{"formula": "gaseous Sc(NH2)(OiPr)", "case": "name: amido(isopropoxo)scandium", "xc": "ωB97M-V//ωB97X-D3(BJ)", "remark": "not checked against measurements", "adiabatic ionization energy [eV]": 5.58}
{"formula": "gaseous Ti(OMe)4(NHMe2)", "case": "name: (dimethylamine)tetramethoxotitanium", "xc": "B2GP-PLYP-D3(BJ)//ωB97X-D3(BJ)", "remark": "not checked against measurements; DFT may falsely share the charge between the ion's pieces", "adiabatic ionization energy (the cation is in loosely held pieces) [eV]": 7.46}
{"formula": "gaseous GaCl(NMe2)", "case": "name: chloro(dimethylamido)gallium", "xc": "ωB97M-V//ωB97X-D3(BJ)", "remark": "not checked against measurements; the ion is at best metastable", "adiabatic ionization energy [eV]": 7.21}
{"formula": "gaseous V(NtBu)H2", "case": "name: (tert-butylimido)dihydridovanadium", "xc": "ωB97M-V//ωB97X-D3(BJ)", "remark": "not checked against measurements", "adiabatic ionization energy (the cation is rearranged) [eV]": 5.94}
{"formula": "gaseous Cr(CO)3(N2)", "case": "name: tricarbonyl(dinitrogen)chromium", "xc": "ωB97M-V//ωB97X-D3(BJ)", "remark": "not checked against measurements", "adiabatic ionization energy [eV]": 5.89}
{"formula": "gaseous WCl5(NHtBu)", "case": "name: (tert-butylamido)pentachlorotungsten", "xc": "r2SCAN-D4//ωB97X-D3(BJ)", "remark": "not checked against measurements; the ion is at best metastable", "adiabatic ionization energy [eV]": 8.52}